Relaxed structures from a DFT study of interstitial Ni at the Ga core of the perfect 60° dislocation in GaP (F-43m)

They can include metastable forms and reference structures, such as a clean host or a free molecule. Learned potentials proposed many of the starting structures, and made any amorphous part.

The defect in the dipole's cell (Ga288NiP288, charge +1, net moment 1 μB), relaxed in r2SCAN:
577
Lattice="18.2202 -18.9769 -0.8794 21.7806 18.9769 0.4988 0 0 15.4207" pbc="T T T"
P 23.849 -0.412 -0.211
P 22.116 -3.561 0.01
Ga 17.625 -2.766 -0.008
Ga 24.332 -2.754 0.015
P 20.063 -6.719 0.146
Ga 22.28 -5.929 0.13
P 15.475 -3.604 0.072
P 19.855 -16.206 0.187
Ga 15.508 -15.421 0.24
Ga 22.138 -15.405 0.186
P 22.297 -13.034 0.217
Ga 24.567 -12.271 0.239
Ga 17.866 -12.249 0.24
P 17.905 -9.886 0.241
P 24.619 -9.875 0.218
Ga 20.12 -9.086 0.203
P 26.876 -6.646 0.196
Ga 15.639 -5.959 0.198
Ga 29.133 -5.763 0.246
P 29.176 -3.3 0.177
P 15.654 -13.064 0.295
Ga 13.537 -9.162 0.335
Ga 26.873 -9.069 0.26
P 13.49 -6.841 0.316
Ga 11.217 -3.093 0.33
P 10.7 -0.811 0.283
P 11.33 -9.906 0.472
Ga 31.636 -2.628 0.465
Ga 9.099 -6.159 0.582
P 38.902 -0.419 0.63
P 6.877 -6.798 0.682
P 9.083 -3.867 0.701
P 32.253 -0.308 0.703
Ga 34.567 0.426 0.662
Ga 4.965 -2.752 0.816
P 35.065 2.759 0.8
Ga 33.12 6.759 0.916
P 5.471 -0.42 1.001
Ga 7.77 0.312 1.02
Ga 1.179 0.426 1.005
Ga 30.905 3.805 0.963
P 30.894 6.101 1.018
P 8.466 2.627 1.113
P 28.748 2.995 1.119
Ga 28.664 9.866 1.115
P 10.876 5.779 1.233
Ga 26.497 6.801 1.196
P 13.136 9.079 1.234
P 26.458 9.125 1.212
Ga 10.89 3.333 1.263
P 24.335 5.95 1.31
Ga 13.128 6.659 1.293
P 19.877 9.08 1.332
Ga 15.391 9.88 1.31
Ga 22.092 9.886 1.305
P 22.147 12.247 1.331
P 15.449 12.273 1.321
Ga 24.36 13.064 1.287
P 15.626 2.731 1.436
Ga 24.461 3.601 1.371
P 17.697 5.918 1.37
Ga 19.915 6.715 1.362
Ga 17.725 13.034 1.352
P 17.937 15.402 1.399
P 24.523 15.422 1.361
Ga 20.217 16.214 1.41
P 22.313 2.753 1.462
Ga 17.843 3.55 1.455
P 13.892 -0.488 1.617
Ga 16.05 0.379 1.629
P 20.524 -0.419 1.696
P 27.158 -0.346 1.718
Ga 22.693 0.407 1.676
P 18.756 -3.57 1.942
Ga 20.944 -2.766 1.91
P 25.566 -3.511 1.986
Ga 14.367 -2.819 1.985
Ga 27.83 -2.677 2.025
Ga 29.071 0.862 1.972
Ga 18.789 -15.403 2.123
Ga 21.191 -12.241 2.146
P 21.24 -9.87 2.134
Ga 23.479 -9.086 2.135
P 16.745 -6.74 2.129
P 23.441 -6.705 2.073
Ga 18.935 -5.931 2.067
Ga 25.674 -5.892 2.096
P 16.546 -16.232 2.155
P 18.953 -13.039 2.162
Ga 14.602 -12.25 2.238
P 27.995 -9.911 2.208
Ga 16.809 -9.095 2.174
P 30.264 -6.628 2.193
P 12.322 -3.839 2.219
P 14.618 -9.912 2.263
Ga 12.408 -6.139 2.268
Ga 10.225 -9.176 2.424
Ga 32.551 -5.874 2.366
P 32.753 -3.487 2.38
Ga 35.089 -2.749 2.445
P 10.208 -6.87 2.477
Ga 5.832 -5.987 2.631
P 35.586 -0.414 2.576
Ga 37.871 0.404 2.566
P 5.89 -3.647 2.724
Ga 8.086 -2.998 2.651
Ga 31.364 0.69 2.674
Ga 34.103 3.641 2.747
P 34.177 5.968 2.824
P 10.763 -0.939 2.92
P 2.217 -0.396 2.929
P 31.901 2.962 2.861
P 8.618 -0.694 2.965
Ga 4.505 0.424 2.957
P 5.009 2.761 2.994
Ga 7.352 3.489 3.031
Ga 29.803 6.828 2.968
P 29.771 9.136 3.022
Ga 27.65 3.757 3.066
P 7.461 5.882 3.057
P 27.607 6.068 3.106
Ga 9.743 6.638 3.135
Ga 12.009 9.922 3.133
P 14.308 5.899 3.247
Ga 23.229 6.739 3.242
P 16.526 9.082 3.243
P 23.183 9.091 3.226
Ga 25.376 9.905 3.155
P 25.404 12.245 3.2
P 12.165 2.663 3.259
P 25.568 2.807 3.304
Ga 14.43 3.516 3.329
P 21.039 5.924 3.295
Ga 16.551 6.703 3.284
Ga 18.766 9.871 3.26
P 18.832 12.24 3.274
Ga 21.071 13.044 3.269
P 21.267 15.408 3.332
Ga 23.512 16.242 3.311
P 19.003 2.753 3.406
Ga 21.191 3.565 3.376
Ga 12.666 0.351 3.453
P 17.205 -0.421 3.599
P 23.845 -0.411 3.644
Ga 19.378 0.402 3.591
Ga 25.975 0.485 3.595
P 15.475 -3.602 3.932
P 22.115 -3.561 3.866
Ga 17.626 -2.765 3.852
Ga 24.329 -2.753 3.872
P 19.856 -16.206 4.043
Ga 22.139 -15.404 4.046
P 20.065 -6.719 4.003
Ga 22.282 -5.929 3.987
Ga 15.51 -15.42 4.096
P 22.297 -13.034 4.074
Ga 24.567 -12.271 4.098
Ga 17.867 -12.247 4.097
P 17.906 -9.886 4.098
P 24.618 -9.876 4.075
Ga 20.121 -9.085 4.06
Ga 26.871 -9.073 4.117
P 26.855 -6.652 4.056
Ga 15.638 -5.956 4.057
Ga 29.08 -5.787 4.05
P 29.134 -3.207 4.06
Ga 11.178 -2.991 4.082
P 15.655 -13.062 4.153
Ga 13.533 -9.144 4.21
P 13.483 -6.818 4.209
P 11.331 -9.902 4.33
Ga 31.698 -2.589 4.288
Ga 9.111 -6.126 4.425
P 6.888 -6.78 4.533
P 9.084 -3.822 4.533
P 38.902 -0.418 4.486
Ga 34.578 0.429 4.517
P 32.268 -0.295 4.565
Ga 4.989 -2.745 4.689
P 35.068 2.761 4.655
Ga 30.905 3.809 4.818
Ga 33.121 6.762 4.773
P 5.57 -0.42 4.872
Ga 7.914 0.348 4.935
Ga 1.181 0.425 4.861
P 30.896 6.104 4.873
P 8.499 2.667 4.972
P 28.748 3.002 4.973
Ga 28.671 9.88 4.97
Ga 10.915 3.375 5.146
P 10.881 5.807 5.092
Ga 26.5 6.807 5.051
P 13.142 9.095 5.084
P 26.464 9.132 5.067
Ga 24.366 13.068 5.147
Ga 24.462 3.606 5.227
P 17.698 5.922 5.226
P 24.338 5.954 5.165
Ga 13.135 6.673 5.154
Ga 19.917 6.718 5.218
P 19.878 9.084 5.189
Ga 15.402 9.879 5.162
Ga 22.093 9.889 5.162
P 15.464 12.267 5.163
P 22.15 12.251 5.188
Ga 17.733 13.034 5.204
P 24.54 15.428 5.224
Ni 30.529 -4.403 5.316
P 15.629 2.743 5.293
P 22.314 2.756 5.319
Ga 17.848 3.553 5.311
P 17.925 15.403 5.256
Ga 20.211 16.216 5.271
P 13.843 -0.485 5.414
Ga 16.013 0.388 5.466
Ga 22.696 0.411 5.535
P 20.528 -0.417 5.555
P 27.132 -0.311 5.582
P 18.757 -3.569 5.8
Ga 14.337 -2.81 5.827
Ga 20.944 -2.765 5.767
Ga 29.066 0.864 5.815
P 23.444 -6.702 5.932
Ga 18.936 -5.93 5.923
P 25.548 -3.504 5.851
Ga 27.785 -2.624 5.897
P 16.546 -16.232 6.011
Ga 18.789 -15.402 5.978
P 18.954 -13.038 6.017
Ga 21.192 -12.24 6.002
P 21.242 -9.869 5.99
Ga 16.81 -9.093 6.03
Ga 23.481 -9.084 5.993
P 16.746 -6.739 5.985
Ga 25.677 -5.885 5.968
Ga 14.601 -12.251 6.095
P 14.62 -9.912 6.122
P 28 -9.897 6.066
P 30.277 -6.592 6.1
Ga 12.364 -6.015 6.123
P 12.229 -3.68 6.064
Ga 32.592 -5.914 6.218
Ga 10.228 -9.156 6.274
P 10.2 -6.846 6.328
P 32.701 -3.525 6.289
Ga 35.077 -2.756 6.31
P 35.582 -0.417 6.435
Ga 37.87 0.403 6.422
Ga 5.848 -5.969 6.488
Ga 8.15 -2.967 6.52
Ga 31.357 0.688 6.533
P 5.94 -3.628 6.588
Ga 34.101 3.639 6.603
P 31.899 2.961 6.715
P 34.176 5.968 6.68
P 8.792 -0.705 6.845
P 2.229 -0.396 6.774
Ga 4.525 0.417 6.802
P 5.017 2.759 6.848
Ga 29.805 6.837 6.823
Ga 7.36 3.494 6.9
Ga 27.65 3.762 6.922
P 7.466 5.887 6.914
P 29.775 9.147 6.876
P 27.61 6.073 6.962
Ga 9.748 6.649 7
Ga 12.022 9.925 6.99
Ga 25.382 9.912 7.01
P 12.18 2.636 7.097
P 14.308 5.901 7.104
Ga 16.549 6.706 7.142
Ga 23.23 6.742 7.097
P 16.524 9.086 7.103
P 23.188 9.096 7.081
Ga 18.765 9.873 7.118
P 18.829 12.243 7.133
P 25.418 12.254 7.056
Ga 21.07 13.045 7.126
P 25.565 2.82 7.166
Ga 14.42 3.515 7.183
Ga 21.19 3.566 7.232
P 21.04 5.926 7.151
P 21.267 15.408 7.188
Ga 23.514 16.243 7.166
Ga 12.647 0.276 7.258
P 19.002 2.755 7.263
P 17.183 -0.418 7.441
Ga 19.363 0.401 7.439
P 23.841 -0.406 7.506
Ga 25.966 0.501 7.464
P 22.11 -3.559 7.727
Ga 17.611 -2.762 7.699
Ga 24.322 -2.749 7.735
Ga 22.281 -5.927 7.844
P 15.457 -3.596 7.776
P 19.859 -16.207 7.896
Ga 22.143 -15.406 7.898
P 22.3 -13.034 7.928
P 24.623 -9.874 7.931
Ga 20.121 -9.084 7.915
P 20.065 -6.718 7.859
P 26.875 -6.641 7.914
Ga 15.63 -5.949 7.906
P 29.163 -3.287 7.88
Ga 15.508 -15.422 7.95
P 15.655 -13.065 8.007
Ga 24.57 -12.27 7.955
Ga 17.867 -12.247 7.951
P 17.907 -9.885 7.953
Ga 26.876 -9.063 7.977
P 13.463 -6.784 8.037
Ga 29.129 -5.753 7.99
P 10.685 -0.668 7.979
Ga 13.523 -9.117 8.05
Ga 11.192 -2.939 8.052
P 11.328 -9.893 8.181
Ga 31.623 -2.629 8.198
Ga 9.105 -6.131 8.286
P 38.906 -0.42 8.337
P 6.885 -6.783 8.393
P 9.102 -3.84 8.405
P 32.251 -0.308 8.418
Ga 34.565 0.425 8.372
Ga 4.988 -2.748 8.543
P 35.065 2.758 8.51
Ga 33.121 6.769 8.626
P 5.538 -0.428 8.735
Ga 1.187 0.424 8.707
Ga 30.906 3.812 8.672
P 30.896 6.108 8.727
Ga 7.882 0.314 8.75
P 8.495 2.642 8.826
P 28.749 3.004 8.828
Ga 28.669 9.879 8.826
P 10.882 5.788 8.944
Ga 26.499 6.807 8.906
P 26.464 9.132 8.922
Ga 10.912 3.338 8.979
P 24.335 5.957 9.023
Ga 13.128 6.671 9.01
P 13.136 9.095 8.952
P 19.878 9.083 9.044
Ga 15.395 9.878 9.026
Ga 22.094 9.888 9.017
P 22.151 12.249 9.043
P 15.464 12.266 9.042
Ga 24.367 13.067 9.001
P 15.625 2.737 9.146
Ga 24.458 3.61 9.087
P 17.697 5.92 9.082
Ga 19.915 6.717 9.074
Ga 17.731 13.037 9.067
P 17.92 15.405 9.12
P 24.541 15.424 9.076
Ga 20.209 16.216 9.124
P 22.311 2.757 9.176
Ga 17.841 3.552 9.167
P 13.869 -0.496 9.27
Ga 16.021 0.382 9.333
P 20.513 -0.416 9.409
P 27.155 -0.332 9.426
Ga 22.684 0.411 9.391
P 18.746 -3.567 9.65
Ga 20.934 -2.764 9.622
P 25.569 -3.505 9.699
Ga 14.348 -2.808 9.693
Ga 27.828 -2.65 9.748
Ga 29.07 0.872 9.682
Ga 18.788 -15.403 9.83
P 21.243 -9.869 9.844
Ga 23.482 -9.083 9.847
P 16.74 -6.736 9.835
P 23.445 -6.702 9.787
Ga 18.931 -5.928 9.775
Ga 25.68 -5.889 9.817
P 16.546 -16.235 9.863
P 18.954 -13.039 9.87
Ga 14.599 -12.244 9.942
Ga 21.192 -12.24 9.854
P 27.998 -9.912 9.922
Ga 16.807 -9.091 9.882
P 30.268 -6.61 9.94
P 14.615 -9.904 9.962
Ga 12.373 -6.044 9.989
P 12.261 -3.724 9.959
Ga 10.227 -9.161 10.132
Ga 32.557 -5.881 10.075
P 32.717 -3.495 10.126
P 10.201 -6.854 10.187
Ga 35.064 -2.751 10.173
Ga 5.845 -5.969 10.345
P 35.578 -0.417 10.287
Ga 37.866 0.401 10.271
P 5.937 -3.63 10.444
Ga 8.147 -2.967 10.375
Ga 31.364 0.694 10.387
Ga 34.103 3.643 10.456
P 34.176 5.971 10.532
P 2.212 -0.397 10.632
P 31.9 2.965 10.57
P 8.778 -0.703 10.711
Ga 4.501 0.416 10.655
P 5.011 2.755 10.703
Ga 7.359 3.479 10.748
Ga 29.804 6.835 10.678
P 29.774 9.143 10.732
Ga 27.65 3.761 10.777
P 7.465 5.876 10.768
P 27.609 6.072 10.817
P 12.171 2.618 10.944
Ga 9.748 6.633 10.85
P 23.186 9.095 10.938
Ga 12.008 9.932 10.861
Ga 25.38 9.911 10.866
P 25.416 12.252 10.912
P 25.569 2.808 11.016
Ga 14.409 3.504 11.034
P 14.304 5.892 10.958
P 21.038 5.925 11.006
Ga 16.545 6.699 10.998
Ga 23.228 6.742 10.954
P 16.524 9.079 10.96
Ga 18.764 9.869 10.973
P 18.832 12.239 10.99
Ga 21.071 13.043 10.981
P 21.266 15.406 11.041
Ga 23.513 16.24 11.018
Ga 12.622 0.255 11.094
P 18.998 2.753 11.119
Ga 21.186 3.565 11.089
P 17.182 -0.422 11.308
Ga 19.36 0.4 11.302
Ga 25.978 0.483 11.308
P 23.845 -0.41 11.354
P 15.465 -3.6 11.639
P 22.115 -3.559 11.575
Ga 17.615 -2.764 11.559
Ga 24.332 -2.752 11.582
P 19.854 -16.207 11.75
Ga 22.137 -15.403 11.749
P 20.063 -6.718 11.71
Ga 22.28 -5.928 11.696
Ga 15.508 -15.423 11.802
P 22.297 -13.033 11.782
Ga 24.568 -12.271 11.806
Ga 17.867 -12.248 11.804
P 17.906 -9.886 11.804
P 24.621 -9.875 11.784
Ga 20.12 -9.085 11.767
Ga 26.875 -9.068 11.829
P 26.879 -6.644 11.766
Ga 15.634 -5.952 11.764
Ga 29.133 -5.753 11.831
P 29.167 -3.29 11.751
P 15.655 -13.065 11.854
Ga 13.53 -9.139 11.905
P 13.476 -6.813 11.894
Ga 11.187 -2.952 11.905
P 10.668 -0.683 11.852
P 11.329 -9.9 12.037
Ga 31.625 -2.632 12.042
Ga 9.104 -6.137 12.143
P 6.883 -6.788 12.248
P 38.893 -0.42 12.191
Ga 34.566 0.425 12.227
P 9.095 -3.847 12.263
P 32.254 -0.311 12.27
Ga 4.982 -2.751 12.395
P 35.065 2.758 12.364
Ga 30.906 3.81 12.527
Ga 33.12 6.764 12.481
P 5.51 -0.428 12.588
Ga 7.848 0.296 12.608
Ga 1.167 0.426 12.559
P 30.895 6.105 12.582
P 8.482 2.626 12.683
P 28.749 3.002 12.683
Ga 28.667 9.874 12.682
Ga 10.9 3.314 12.827
P 10.88 5.771 12.799
Ga 26.498 6.804 12.762
P 13.134 9.084 12.805
P 26.462 9.129 12.778
Ga 24.462 3.602 12.938
P 17.694 5.914 12.938
P 24.337 5.951 12.876
Ga 13.125 6.66 12.862
Ga 19.912 6.713 12.929
P 19.876 9.079 12.9
Ga 15.39 9.877 12.876
Ga 22.091 9.886 12.872
P 22.149 12.247 12.899
P 15.454 12.269 12.883
Ga 17.726 13.035 12.917
Ga 24.364 13.064 12.856
P 24.537 15.421 12.93
P 15.617 2.727 13.001
P 22.313 2.754 13.029
Ga 17.835 3.545 13.023
P 17.922 15.404 12.972
Ga 20.206 16.214 12.976
P 13.834 -0.506 13.153
Ga 15.999 0.37 13.195
Ga 22.695 0.409 13.243
P 20.525 -0.418 13.261
P 27.158 -0.337 13.282
P 18.756 -3.569 13.505
Ga 20.943 -2.766 13.475
Ga 29.072 0.869 13.531
P 23.443 -6.703 13.639
Ga 18.935 -5.93 13.63
P 25.57 -3.508 13.552
Ga 14.352 -2.812 13.554
Ga 27.827 -2.653 13.605
P 16.544 -16.232 13.719
Ga 18.787 -15.404 13.686
P 18.952 -13.039 13.726
Ga 21.191 -12.241 13.71
P 21.241 -9.869 13.698
Ga 16.811 -9.095 13.737
Ga 23.48 -9.084 13.7
P 16.746 -6.74 13.69
Ga 25.68 -5.892 13.667
Ga 14.604 -12.257 13.796
P 14.623 -9.922 13.814
P 27.997 -9.915 13.775
P 30.27 -6.618 13.778
Ga 12.378 -6.082 13.836
P 12.274 -3.765 13.789
Ga 32.56 -5.885 13.925
Ga 10.226 -9.171 13.988
P 10.198 -6.865 14.044
P 32.722 -3.497 13.968
Ga 35.07 -2.752 14.026
P 35.58 -0.416 14.144
Ga 37.868 0.403 14.131
Ga 5.844 -5.974 14.199
Ga 8.145 -2.974 14.233
Ga 31.365 0.693 14.238
P 5.934 -3.633 14.297
Ga 34.103 3.64 14.311
P 31.9 2.964 14.424
P 34.177 5.967 14.388
P 2.192 -0.396 14.482
Ga 4.465 0.426 14.494
Ga 29.803 6.829 14.534
P 8.764 -0.708 14.586
P 5.003 2.758 14.555
Ga 7.352 3.483 14.595
Ga 27.65 3.757 14.633
P 7.461 5.878 14.621
P 29.772 9.137 14.587
P 27.608 6.067 14.672
Ga 9.745 6.63 14.698
Ga 12.009 9.925 14.71
Ga 25.379 9.909 14.721
P 12.162 2.605 14.815
P 14.301 5.883 14.811
Ga 23.229 6.739 14.807
P 16.519 9.079 14.812
P 23.186 9.093 14.791
Ga 18.76 9.867 14.826
P 18.825 12.237 14.842
P 25.414 12.251 14.767
Ga 21.065 13.041 14.834
P 25.57 2.804 14.871
Ga 14.41 3.496 14.891
Ga 21.189 3.563 14.942
P 21.039 5.923 14.86
Ga 16.542 6.697 14.851
P 21.263 15.404 14.891
Ga 23.504 16.239 14.867
Ga 12.675 0.267 15.039
P 19.001 2.751 14.972
P 17.195 -0.424 15.155
Ga 19.371 0.398 15.151
Ga 25.982 0.481 15.167
